First-principles data

Crystal & System & Method & Remark & Result \\
\hline
H-terminated Si(001)-(2×1) & band of the bend of GeH bonded to two Si (the lower in wavenumber of 2 such; one mode per cell) at the reacting site after the step H* + H* → H2(g) (with both atoms from the first of two neighbouring top atoms that aren't dimerised (SiH-H and GeH-H); each site atom also has an outer H), 2.4 nm² per periodic cell & rev-vdW-DF2 & not checked against measurements; the product may have lower forms & IR band intensity per simulation cell (electric field along the surface normal) 0.0 km/mol \\
α-cristobalite SiO2(101) with 4.9 single silanols per nm² & band of the umbrella of CH3 bonded to Si (one mode per cell) at the reacting site after the step O-H* + SiMe2(NMe2)2 → O-SiMe(NMe2)2* + CH4, 1.6 nm² cell & PBEsol & not checked against measurements; the product may have lower forms & IR band intensity per simulation cell (electric field along the surface normal) 7.1 km/mol \\
β-Si$_3$N$_4$(0001) with NH$_2$ and NH coverages of 6.0 and 6.0 nm⁻² & band of the antisymmetric N-C stretch of CH3 bonded to N (mixed with the skeletal bend at Hf bonded to five N; rock of CH3 bonded to N; 2 modes per cell) at the reacting site after the step N-H* + Hf(NMe2)4 → N-Hf(NMe2)3* + HNMe2, 1.5 nm² per periodic cell & PBEsol & not checked against measurements; the product may have lower forms; rough, from few k-points & I$_{IR}$ per cell (in-plane, x + y) 77 km/mol \\